trigonal Ra3In4Se5 (space group No. 164) | r2SCAN+rVV10 | bulk modulus: 34 GPa